We ran rev-vdW-DF2 on the transition state for diffusion of B into the Al-terminated Al3Ta(110) surface (1.4 B atoms/nm², between its most stable site up to 2.15 Å deep and that 2.15 to 5 Å deep) and found that its B height above the topmost atoms of the clean surface is -4.75 Å, its r(B–nearest Al) is 1.93 Å, its r(B–nearest Ta) is 2.17 Å and its Bader effective charge of B is -2.27 e. We ran rev-vdW-DF2 on the B in-diffusion saddle point for the mixed Al–Ni termination of NiAl(110) (B at 1.4 at./nm², between its strongest binding sites 0 to 2.15 Å and 2.15 to 4.3 Å under the surface) and found that its B height above the topmost atoms of the clean surface is -2.22 Å, its r(B–nearest Ni) is 1.82 Å, its r(B–nearest Al) is 2.10 Å and its Bader effective charge of B is -1.48 e. When interstitial boron beneath the stepped Mo(321) surface (1.8 B/nm², most stable site at a depth of 2.15–4.3 Å) is calculated with rev-vdW-DF2, the B height above the topmost atoms of the clean surface is -5.18 Å, the r(B–nearest Mo) is 1.99 Å and the Bader effective charge of B is -0.90 e. When substitutional B at the Pt site 1.0 Å below the Si-terminated PtSi(011) surface (axis convention b < a < c) is calculated with rev-vdW-DF2 (remark: a host atom moved far off its site), the B height above the topmost atoms of the clean surface is -0.99 Å, the B offset from the lattice site is 0.78 Å, the r(B–nearest Si) is 1.98 Å, the r(B–nearest Pt) is 2.20 Å, the Bader effective charge of B is -1.29 e and the max. host atom displacement is 1.26 Å. We ran rev-vdW-DF2 on a single boron solute atom on a substitutional site 3.8 Å below the (100) surface of iridium (B displaced from the lattice site after relaxation) (remark: the real surface reconstructs, unlike this one) and found that its B height above the topmost atoms of the clean surface is -3.74 Å, its B offset from the lattice site is 1.45 Å, its r(B–nearest Ir) is 2.06 Å, its Bader effective charge of B is 0.40 e and its max. host atom displacement is 0.11 Å. When B-substituted tetragonal WSi2(112) (Si-terminated, one Si → B, site depth 0.5 Å) is calculated with rev-vdW-DF2, the B height above the topmost atoms of the clean surface is -0.80 Å, the B offset from the lattice site is 0.36 Å, the r(B–nearest Si) is 2.18 Å, the r(B–nearest W) is 2.34 Å, the Bader effective charge of B is -0.90 e and the max. host atom displacement is 0.75 Å. We ran rev-vdW-DF2 on substitutional B on the Ni site 4.4 Å below the Ni-terminated δ-Ni2Si(100) surface (axis convention b < a < c) and found that its B height above the topmost atoms of the clean surface is -4.31 Å, its B offset from the lattice site is 0.71 Å, its r(B–nearest Ni) is 2.08 Å, its r(B–nearest Si) is 2.16 Å, its Bader effective charge of B is -0.40 e and its max. host atom displacement is 0.41 Å. We ran rev-vdW-DF2 on subsurface interstitial B under the Si-terminated tetragonal MoSi2(112) surface (1.2 B atoms/nm², most stable site up to 2.15 Å deep) and found that its B height above the topmost atoms of the clean surface is -0.95 Å, its r(B–nearest Si) is 2.01 Å, its r(B–nearest Mo) is 2.44 Å and its Bader effective charge of B is -1.59 e. When B in place of one N atom 2.1 Å below the TiN(100) surface is calculated with rev-vdW-DF2, the B height above the topmost atoms of the clean surface is -2.11 Å, the B offset from the lattice site is 0.03 Å, the r(B–nearest Ti) is 2.06 Å, the Bader effective charge of B is -1.55 e and the max. host atom displacement is 0.12 Å. When one boron atom incorporated on the silicon sublattice of Ti5Si3 at 5.1 Å below the Si/Ti-terminated (0001) face is calculated with rev-vdW-DF2, the B height above the topmost atoms of the clean surface is -5.17 Å, the B offset from the lattice site is 0.10 Å, the r(B–nearest Ti) is 2.40 Å, the Bader effective charge of B is -1.72 e and the max. host atom displacement is 0.14 Å. We ran rev-vdW-DF2 on the B adatom on the mixed Ni/Si-terminated NiSi(111) surface (axes b < a < c, 1.3 B atoms/nm², most stable site) and found that its B height above the topmost atoms of the clean surface is -0.14 Å, its r(B–nearest Si) is 2.04 Å, its r(B–nearest Ni) is 2.09 Å and its Bader effective charge of B is -0.90 e. When B substituting for one Si atom in the top layer of the Co/Si-terminated CoSi2(110) surface is calculated with rev-vdW-DF2, the B height above the topmost atoms of the clean surface is -0.59 Å, the B offset from the lattice site is 0.67 Å, the r(B–nearest Co) is 2.03 Å, the r(B–nearest Si) is 2.31 Å, the Bader effective charge of B is -0.24 e and the max. host atom displacement is 0.17 Å.